Relaxed structures from a DFT study of Sc on Ga's site at the threading screw (c-type) dislocation in GaN (P63mc)

They can include metastable forms and reference structures, such as a clean host or a free molecule. Learned potentials proposed many of the starting structures, and made any amorphous part.

The defect in the dipole's cell (Ga335N336Sc, charge -2), relaxed in r2SCAN:
672
Lattice="17.5781 -19.2567 2.5678 20.6375 19.2567 -2.5087 0 0 10.3674" pbc="T T T"
N 15.392 13.315 -1.404
N 16.966 10.545 -1.342
N 23.318 10.56 -1.297
N 24.91 13.32 -1.284
N 20.144 10.552 -1.242
N 18.566 13.31 -1.193
N 21.74 13.318 -1.158
N 23.322 16.085 -0.985
Ga 13.746 8.724 -0.922
Ga 26.524 8.71 -0.875
N 20.161 16.075 -0.949
Ga 15.346 11.476 -0.809
Ga 15.335 5.965 -0.658
Ga 24.914 5.975 -0.668
Ga 16.936 8.717 -0.685
Ga 23.328 8.722 -0.661
Ga 24.933 11.465 -0.723
Ga 20.133 8.718 -0.595
Ga 18.54 11.462 -0.621
Ga 21.737 11.466 -0.594
Ga 16.951 14.214 -0.583
Ga 18.531 5.971 -0.507
Ga 21.725 5.975 -0.509
Ga 20.144 14.209 -0.461
Ga 23.337 14.214 -0.504
Ga 16.938 3.222 -0.325
Ga 20.125 3.228 -0.278
Ga 23.31 3.231 -0.345
N 4.265 3.246 -0.246
Ga 18.567 16.958 -0.245
Ga 21.736 16.961 -0.221
Ga 12.193 0.466 0.026
Ga 15.368 0.471 -0.005
Ga 18.541 0.472 0.003
Ga 21.701 0.479 0.005
Ga 24.846 0.483 -0.017
N 32.772 3.122 0.059
N 7.503 3.24 0.061
N 9.269 0.394 0.238
Ga 2.648 2.29 0.238
Ga 23.364 -2.264 0.362
Ga 5.84 2.292 0.357
Ga 34.438 2.252 0.402
N 28.274 -3.112 0.454
Ga 13.817 -2.287 0.486
N 31.21 5.923 0.505
N 9.054 5.966 0.502
Ga 26.557 -2.235 0.582
N 29.486 3.166 0.73
N 10.619 8.726 0.69
Ga 24.974 -5.009 0.764
N 8.955 -3.156 0.785
Sc 30.986 1.77 0.802
N 10.738 3.229 0.81
N 29.659 8.715 0.753
N 7.438 -5.938 0.93
Ga 12.241 -5.035 0.916
Ga 10.636 -2.249 0.945
Ga 9.054 2.394 0.876
Ga 32.838 4.919 0.858
Ga 7.399 5.044 0.874
N 12.216 5.963 0.972
N 28.047 5.968 0.952
N 13.787 8.721 1.035
Ga 26.573 -7.749 1.068
N 31.464 -3.143 1.121
Ga 8.988 7.799 1.146
N 26.483 8.731 1.081
N 15.386 11.468 1.145
Ga 10.65 -7.79 1.154
Ga 28.17 -4.929 1.157
N 24.904 11.494 1.232
N 5.832 -3.173 1.324
N 26.376 3.262 1.345
Ga 29.677 4.964 1.348
N 15.359 5.937 1.299
N 24.861 5.989 1.284
N 16.955 8.704 1.269
N 23.3 8.734 1.293
N 18.554 11.469 1.332
Ga 29.741 -7.748 1.431
Ga 9.068 -4.998 1.372
N 13.787 3.15 1.442
Ga 10.581 5.04 1.392
N 18.533 5.946 1.447
N 21.705 5.959 1.445
N 20.129 8.714 1.358
N 21.726 11.483 1.36
N 16.986 14.23 1.37
Ga 7.483 -7.788 1.51
N 34.585 -3.175 1.508
Ga 29.951 -1.989 1.515
Ga 12.16 7.81 1.533
N 20.15 14.236 1.493
N 23.322 14.249 1.451
N 27.633 0.504 1.623
N 16.947 3.177 1.632
N 23.269 3.2 1.608
Ga 28.112 7.788 1.563
Ga 13.749 10.568 1.636
Ga 31.341 -4.989 1.661
N 7.178 -0.378 1.669
N 20.114 3.191 1.677
Ga 26.526 10.556 1.728
N 18.575 16.995 1.708
N 21.738 17 1.734
Ga 5.888 -5.042 1.794
N 4.197 -0.395 1.812
N 33.137 -0.335 1.838
Ga 26.489 5.087 1.829
Ga 15.337 7.802 1.837
Ga 15.355 13.296 1.823
Ga 7.41 -2.259 1.897
N 1.086 -0.414 1.856
N 36.196 -0.417 1.915
N 30.285 -0.121 1.94
N 24.768 0.416 1.931
Ga 27.951 2.274 1.887
Ga 13.743 5.042 1.869
Ga 24.916 7.822 1.858
Ga 16.941 10.548 1.887
Ga 23.332 10.562 1.933
Ga 24.938 13.311 1.945
N 12.241 0.298 1.981
N 15.388 0.401 1.95
N 18.538 0.424 1.958
N 21.675 0.431 1.959
Ga 18.533 7.803 1.997
Ga 21.729 7.81 2.004
Ga 20.137 10.552 1.988
Ga 18.546 13.293 2.035
Ga 32.989 -2.245 2.124
Ga 12.223 2.227 2.058
Ga 16.936 5.054 2.098
Ga 23.316 5.065 2.084
Ga 21.741 13.302 2.072
Ga 4.271 -2.284 2.195
N 2.646 2.354 2.195
Ga 20.127 5.059 2.162
Ga 23.34 16.052 2.243
N 15.413 -16.044 2.325
N 18.63 -16.023 2.26
N 16.993 -2.339 2.279
N 20.171 -2.331 2.256
N 23.356 -2.335 2.322
Ga 8.814 0.349 2.31
Ga 15.365 2.295 2.32
Ga 24.885 2.309 2.255
N 5.822 2.382 2.307
Ga 20.145 16.041 2.281
N 13.825 -2.362 2.438
Ga 18.538 2.305 2.396
Ga 21.714 2.311 2.388
N 34.489 2.367 2.373
N 17.003 -13.298 2.516
N 20.218 -13.284 2.517
N 18.595 -5.079 2.484
N 21.789 -5.074 2.525
N 18.605 -10.555 2.613
N 17 -7.824 2.636
N 20.202 -7.814 2.617
N 15.406 -5.088 2.589
N 26.57 -2.341 2.554
Ga 2.642 0.464 2.597
Ga 5.739 0.476 2.591
N 13.775 -13.323 2.679
N 23.431 -13.28 2.693
N 15.395 -10.57 2.698
N 21.814 -10.545 2.685
N 23.404 -7.803 2.749
N 24.986 -5.059 2.719
Ga 16.976 -0.454 2.701
Ga 20.126 -0.448 2.699
Ga 23.259 -0.441 2.716
Ga 26.411 -0.404 2.692
Ga 34.653 0.466 2.692
Ga 37.735 0.459 2.675
Ga 17.028 -16.977 2.811
N 13.805 -7.831 2.806
Ga 13.832 -0.459 2.756
N 8.971 2.276 2.831
N 31.25 2.44 2.809
N 7.429 5.069 2.828
N 32.859 5.098 2.82
N 12.192 -10.562 2.927
N 25.016 -10.539 2.913
N 12.229 -5.099 2.868
N 10.679 -2.423 2.906
Ga 31.766 0.557 2.928
N 26.599 -7.782 3.024
Ga 18.593 -3.208 2.976
Ga 21.771 -3.199 3.004
Ga 4.219 3.219 2.981
Ga 15.41 -14.245 3.139
Ga 18.611 -14.223 3.068
N 10.61 -7.785 3.111
N 28.19 -5.032 3.114
Ga 15.43 -3.218 3.069
Ga 10.716 -0.537 3.114
N 9.034 7.781 3.105
Ga 21.8 -14.214 3.151
Ga 17.011 -11.483 3.247
Ga 20.202 -11.465 3.245
Ga 17.016 -5.972 3.207
Ga 20.195 -5.957 3.18
Ga 24.96 -3.168 3.159
Ga 18.607 -8.72 3.261
Ga 21.793 -8.705 3.322
Ga 23.379 -5.941 3.301
N 9.015 -4.999 3.334
Ga 7.387 3.189 3.274
Ga 32.892 3.235 3.269
N 29.633 5.021 3.304
Ga 13.815 -11.507 3.402
Ga 23.388 -11.456 3.402
Ga 15.422 -8.739 3.351
N 29.783 -7.766 3.389
Ga 13.846 -5.99 3.391
Ga 12.298 -3.25 3.37
N 29.869 -2.403 3.417
N 10.627 4.983 3.354
Ga 24.977 -8.693 3.53
N 7.439 -7.764 3.467
N 12.202 7.768 3.491
N 28.068 7.786 3.521
Ga 12.234 -8.733 3.583
Ga 26.556 -5.921 3.58
N 31.408 -5.035 3.612
Ga 28.163 -3.168 3.619
N 13.788 10.546 3.593
Ga 10.643 -11.516 3.7
Ga 10.656 -5.951 3.737
Ga 8.982 5.943 3.727
Ga 31.286 5.921 3.722
N 26.492 10.557 3.683
N 5.856 -4.986 3.752
Ga 29.735 -0.507 3.809
N 27.951 2.313 3.831
N 13.789 4.997 3.828
N 26.443 5.067 3.786
N 15.37 7.777 3.793
N 24.887 7.812 3.813
N 16.964 10.546 3.841
N 15.384 13.314 3.776
Ga 9.066 -8.718 3.915
Ga 28.151 -8.683 3.857
N 7.44 -2.174 3.857
Ga 29.671 3.166 3.896
Ga 10.573 8.724 3.917
N 20.142 10.553 3.941
N 23.315 10.564 3.887
N 24.907 13.322 3.901
Ga 29.739 -5.918 4.006
Ga 9.085 -3.175 3.99
N 12.237 2.183 4.004
Ga 10.566 3.151 4.004
N 23.29 5.044 4.039
N 18.545 7.788 3.95
N 21.719 7.799 3.958
Ga 29.703 8.699 3.979
N 18.562 13.309 3.988
N 21.736 13.321 4.026
N 33.007 -2.247 4.073
N 16.954 5.021 4.053
N 20.124 5.033 4.117
Ga 7.485 -5.944 4.157
N 4.274 -2.235 4.152
N 24.851 2.286 4.215
Ga 28.112 5.945 4.175
Ga 12.152 5.951 4.199
N 20.143 16.078 4.236
N 23.314 16.087 4.199
Ga 31.353 -3.218 4.337
N 15.369 2.252 4.274
N 21.702 2.277 4.344
Ga 13.746 8.722 4.262
Ga 26.524 8.713 4.308
N 18.538 2.268 4.351
Ga 15.343 11.474 4.374
Ga 5.909 -3.184 4.55
N 2.678 0.505 4.548
N 5.869 0.539 4.523
Ga 15.336 5.965 4.526
Ga 24.911 5.989 4.517
Ga 16.936 8.717 4.499
Ga 23.326 8.727 4.524
Ga 24.932 11.467 4.46
N 34.566 0.491 4.648
N 37.723 0.496 4.628
Ga 26.483 3.264 4.57
Ga 20.132 8.719 4.588
Ga 18.539 11.461 4.562
Ga 21.735 11.468 4.59
Ga 16.946 14.207 4.597
Ga 34.533 -3.222 4.724
N 13.765 -0.51 4.712
N 16.954 -0.492 4.655
N 20.125 -0.485 4.653
N 23.272 -0.485 4.67
N 26.376 -0.478 4.665
Ga 13.735 3.211 4.665
Ga 18.531 5.971 4.676
Ga 21.724 5.978 4.675
Ga 20.139 14.21 4.723
Ga 23.334 14.216 4.68
N 17.042 -16.911 4.77
N 31.38 0.418 4.804
Ga 28.006 0.513 4.827
Ga 23.311 3.238 4.834
N 18.579 -3.232 4.931
Ga 7.518 -0.406 4.909
N 4.267 3.247 4.938
Ga 16.94 3.221 4.859
Ga 20.128 3.228 4.906
Ga 18.537 16.95 4.939
N 18.619 -14.169 5.023
N 15.38 -3.239 5.026
N 21.779 -3.227 4.961
Ga 4.281 -0.451 5.048
Ga 21.724 16.961 4.963
N 15.422 -14.17 5.096
N 21.813 -14.161 5.105
N 20.199 -5.967 5.134
N 24.99 -3.219 5.12
Ga 1.091 -0.463 5.091
Ga 32.976 -0.519 5.131
N 10.467 -0.406 5.093
Ga 24.857 0.512 5.145
N 17.011 -11.441 5.201
N 20.213 -11.435 5.198
N 18.606 -8.705 5.214
N 16.995 -5.974 5.161
Ga 36.137 -0.476 5.156
Ga 12.194 0.467 5.21
Ga 15.371 0.471 5.179
Ga 18.546 0.473 5.189
Ga 21.711 0.483 5.194
N 7.505 3.24 5.245
N 32.86 3.227 5.234
N 15.402 -8.712 5.305
N 21.812 -8.701 5.276
N 13.791 -5.974 5.347
N 23.407 -5.961 5.258
N 12.163 -3.214 5.334
N 13.809 -11.445 5.358
N 23.415 -11.44 5.357
N 9.268 0.393 5.423
Ga 2.652 2.291 5.423
Ga 15.445 -16.048 5.55
Ga 18.625 -16.044 5.488
N 12.198 -8.715 5.54
N 25.016 -8.705 5.487
N 26.616 -5.942 5.542
Ga 16.994 -2.286 5.508
Ga 20.177 -2.28 5.484
Ga 5.841 2.292 5.542
N 28.252 -3.157 5.599
Ga 23.365 -2.262 5.551
Ga 34.49 2.265 5.592
Ga 17.021 -13.301 5.744
Ga 20.203 -13.291 5.746
N 10.607 -11.477 5.659
N 10.592 -5.947 5.696
Ga 18.601 -5.038 5.714
Ga 13.818 -2.287 5.67
Ga 26.557 -2.232 5.737
N 31.236 5.945 5.686
N 9.054 5.964 5.686
Ga 18.608 -10.545 5.843
N 28.199 -8.709 5.815
Ga 20.2 -7.787 5.847
Ga 15.418 -5.046 5.819
Ga 21.788 -5.027 5.756
Ga 13.836 -13.306 5.897
Ga 23.384 -13.291 5.92
Ga 15.422 -10.555 5.926
Ga 21.795 -10.536 5.915
N 9.022 -8.712 5.872
Ga 17.013 -7.798 5.866
Ga 24.973 -5.003 5.95
Ga 31.292 2.234 5.86
N 29.603 3.184 5.86
N 10.619 8.721 5.874
N 29.659 8.715 5.937
Ga 13.828 -7.805 6.035
Ga 23.388 -7.776 5.978
N 29.792 -5.932 5.965
N 8.953 -3.155 5.969
N 10.739 3.227 5.995
Ga 24.981 -10.536 6.141
N 7.437 -5.936 6.114
Ga 12.241 -5.034 6.099
Ga 10.636 -2.249 6.129
Ga 9.055 2.393 6.06
Ga 7.399 5.044 6.058
Ga 32.881 4.999 6.076
N 28.069 5.945 6.134
Ga 12.235 -10.565 6.153
N 12.218 5.96 6.156
N 13.789 8.713 6.218
Ga 10.65 -7.787 6.337
Ga 26.568 -7.757 6.251
Ga 28.147 -4.963 6.336
N 31.392 -3.146 6.279
Ga 8.988 7.797 6.33
N 26.489 8.72 6.264
N 15.393 11.452 6.328
N 24.908 11.488 6.416
N 5.828 -3.171 6.508
N 26.476 3.17 6.524
Ga 29.714 4.979 6.524
N 15.363 5.933 6.484
N 24.894 5.953 6.472
N 16.96 8.696 6.453
N 20.136 8.706 6.542
N 23.312 8.718 6.478
N 18.562 11.458 6.515
N 21.733 11.476 6.544
Ga 29.738 -7.757 6.615
Ga 9.068 -4.996 6.556
N 13.791 3.148 6.626
Ga 10.582 5.039 6.575
N 18.54 5.94 6.631
N 21.718 5.948 6.629
N 17.003 14.205 6.551
N 23.326 14.247 6.635
Ga 7.483 -7.786 6.694
N 34.554 -3.184 6.679
Ga 29.722 -2.199 6.656
Ga 12.161 7.806 6.717
Ga 28.116 7.776 6.745
N 20.158 14.23 6.676
Ga 31.327 -5 6.835
N 28.214 0.345 6.814
N 16.956 3.174 6.816
N 23.313 3.182 6.793
Ga 13.753 10.559 6.821
N 7.174 -0.377 6.854
N 20.133 3.184 6.861
Ga 26.528 10.548 6.911
N 18.586 16.984 6.891
N 21.744 16.998 6.917
Ga 5.886 -5.04 6.978
N 1.059 -0.414 7.043
N 4.187 -0.394 6.997
Ga 28.128 2.277 7.019
Ga 26.525 5.037 7.013
Ga 15.34 7.798 7.021
Ga 24.929 7.8 7.042
Ga 15.371 13.276 7.009
Ga 7.408 -2.258 7.082
N 32.971 -0.416 7.058
N 36.12 -0.421 7.107
N 15.398 0.4 7.135
N 18.564 0.422 7.144
N 21.742 0.426 7.147
N 24.938 0.411 7.102
Ga 13.745 5.041 7.054
Ga 16.948 10.539 7.071
Ga 23.338 10.553 7.117
Ga 24.941 13.307 7.128
N 29.498 -0.309 7.192
N 12.246 0.297 7.165
Ga 12.225 2.227 7.243
Ga 18.538 7.798 7.181
Ga 21.736 7.801 7.189
Ga 20.144 10.544 7.172
Ga 18.559 13.28 7.22
Ga 32.93 -2.319 7.32
Ga 16.94 5.051 7.282
Ga 20.136 5.054 7.347
Ga 23.331 5.052 7.27
Ga 21.747 13.296 7.255
N 18.638 -16.018 7.443
Ga 4.266 -2.283 7.38
N 20.188 -2.328 7.439
N 2.639 2.353 7.379
Ga 23.344 16.051 7.426
N 15.434 -16.024 7.506
N 17.001 -2.338 7.462
N 23.393 -2.328 7.507
Ga 8.812 0.349 7.496
Ga 15.37 2.294 7.504
Ga 24.934 2.304 7.46
N 34.467 2.332 7.547
N 5.818 2.382 7.491
Ga 20.155 16.037 7.464
N 13.829 -2.362 7.621
Ga 18.55 2.304 7.581
Ga 21.739 2.308 7.575
N 17.014 -13.289 7.7
N 20.223 -13.281 7.701
N 18.601 -5.074 7.668
N 21.798 -5.065 7.71
N 26.638 -2.374 7.706
N 18.61 -10.55 7.797
N 17.005 -7.818 7.82
N 20.206 -7.808 7.801
N 15.41 -5.086 7.772
Ga 2.625 0.463 7.78
Ga 5.732 0.476 7.774
Ga 31.382 0.458 7.793
N 13.801 -13.296 7.859
N 23.432 -13.28 7.877
N 15.404 -10.559 7.881
N 21.816 -10.543 7.869
N 23.407 -7.799 7.933
N 24.998 -5.052 7.904
Ga 13.837 -0.459 7.94
Ga 16.99 -0.453 7.884
Ga 20.163 -0.446 7.881
Ga 23.354 -0.433 7.898
Ga 26.556 -0.446 7.868
Ga 34.528 0.434 7.877
Ga 37.688 0.451 7.856
N 31.247 2.357 7.859
Ga 17.041 -16.972 7.998
N 13.808 -7.826 7.989
N 8.97 2.276 8.015
N 32.844 5.044 8.029
N 7.428 5.069 8.012
N 12.199 -10.553 8.111
N 25.016 -10.54 8.097
N 12.23 -5.098 8.052
N 10.681 -2.423 8.089
N 26.598 -7.79 8.207
Ga 18.604 -3.203 8.16
Ga 21.793 -3.188 8.189
Ga 4.214 3.217 8.165
Ga 15.425 -14.232 8.328
Ga 18.617 -14.22 8.254
Ga 21.802 -14.214 8.335
N 10.61 -7.784 8.295
N 28.195 -5.066 8.298
Ga 15.435 -3.215 8.253
Ga 10.718 -0.537 8.296
N 9.035 7.783 8.289
Ga 17.017 -11.476 8.432
Ga 20.205 -11.463 8.429
Ga 18.611 -8.715 8.445
Ga 17.02 -5.967 8.391
Ga 20.201 -5.951 8.364
Ga 25.002 -3.156 8.351
Ga 15.427 -8.732 8.535
Ga 21.796 -8.701 8.506
Ga 23.387 -5.934 8.484
N 9.016 -4.999 8.517
Ga 32.858 3.148 8.484
Ga 7.385 3.189 8.457
N 10.627 4.984 8.537
N 29.626 5.002 8.492
Ga 13.827 -11.488 8.589
Ga 23.388 -11.456 8.586
N 29.786 -7.782 8.573
Ga 13.849 -5.987 8.575
Ga 12.3 -3.248 8.554
N 29.918 -2.519 8.594
Ga 24.975 -8.696 8.715
N 7.439 -7.766 8.651
N 12.202 7.77 8.675
N 28.067 7.779 8.702
Ga 12.237 -8.726 8.767
Ga 26.555 -5.934 8.772
N 31.426 -5.075 8.788
N 13.789 10.549 8.778
Ga 10.649 -11.498 8.885
Ga 10.656 -5.95 8.92
N 5.857 -4.987 8.936
Ga 28.184 -3.229 8.864
Ga 8.982 5.944 8.91
Ga 31.281 5.907 8.917
N 26.493 10.553 8.866
Ga 28.151 -8.689 9.042
N 7.442 -2.174 9.04
N 27.941 2.229 8.964
N 13.788 4.997 9.011
N 26.449 5.034 8.965
N 15.37 7.778 8.977
N 24.891 7.8 8.995
Ga 9.066 -8.718 9.099
Ga 29.608 3.176 9.124
N 18.545 7.787 9.134
N 21.72 7.795 9.141
Ga 10.574 8.727 9.101
Ga 29.751 -5.938 9.192
Ga 9.086 -3.175 9.173
Ga 29.65 -0.728 9.223
N 12.236 2.183 9.187
Ga 10.565 3.151 9.187
N 16.953 5.021 9.237
N 23.29 5.036 9.222
Ga 29.702 8.693 9.164
Ga 7.485 -5.946 9.341
N 33.044 -2.328 9.255
N 4.276 -2.235 9.335
N 20.123 5.032 9.3
N 24.847 2.264 9.408
Ga 28.1 5.944 9.367
Ga 12.151 5.952 9.383
Ga 31.393 -3.276 9.549
N 15.367 2.252 9.458
N 18.535 2.268 9.534
N 21.698 2.275 9.527
Ga 5.911 -3.185 9.733
N 31.316 0.149 9.661
N 2.676 0.504 9.73
N 5.868 0.54 9.706
N 26.281 -0.576 9.776
N 16.951 -0.494 9.837
N 20.116 -0.488 9.831
N 23.253 -0.49 9.84
N 34.542 0.467 9.814
N 37.715 0.491 9.806
Ga 13.734 3.212 9.848
Ga 26.496 3.224 9.766
Ga 34.563 -3.253 9.918
N 13.764 -0.511 9.895
N 17.029 -16.918 9.953
N 18.577 -3.234 10.114
N 21.776 -3.229 10.143
Ga 7.517 -0.406 10.092
N 18.614 -14.175 10.208
N 15.379 -3.24 10.209
Ga 32.942 -0.552 10.216
Ga 4.28 -0.451 10.23
Ga 27.894 0.4 10.173
N 15.411 -14.189 10.283
N 21.811 -14.162 10.289
N 16.994 -5.977 10.345
N 20.198 -5.969 10.318
N 24.989 -3.229 10.31
Ga 1.087 -0.463 10.27
Ga 36.123 -0.478 10.328
N 10.467 -0.407 10.276
N 17.007 -11.449 10.386
N 20.211 -11.437 10.382
N 18.604 -8.709 10.398
N 23.406 -5.965 10.44
N 13.802 -11.464 10.545
N 23.415 -11.439 10.541
N 15.4 -8.719 10.49
N 21.811 -8.703 10.46
N 13.79 -5.977 10.531
N 12.163 -3.216 10.518
Ga 15.422 -16.073 10.737
Ga 18.614 -16.051 10.672
N 12.197 -8.722 10.724
N 25.019 -8.702 10.672
N 26.627 -5.932 10.732
Ga 16.992 -2.287 10.691
Ga 20.176 -2.281 10.666
N 10.605 -11.49 10.844
Ga 17.011 -13.312 10.929
Ga 20.199 -13.294 10.93
N 10.592 -5.95 10.88
Ga 18.599 -5.04 10.897
Ga 21.788 -5.028 10.938
Ga 18.604 -10.55 11.027
N 28.202 -8.705 11
Ga 20.199 -7.789 11.031
Ga 15.417 -5.048 11.002
Ga 13.821 -13.331 11.093
Ga 23.383 -13.291 11.103
Ga 15.416 -10.565 11.111
Ga 21.793 -10.538 11.098
N 9.022 -8.717 11.056
Ga 17.011 -7.802 11.05
Ga 13.827 -7.809 11.219
Ga 23.387 -7.778 11.162
N 29.804 -5.92 11.152
Ga 12.232 -10.573 11.338
Ga 24.982 -10.534 11.325
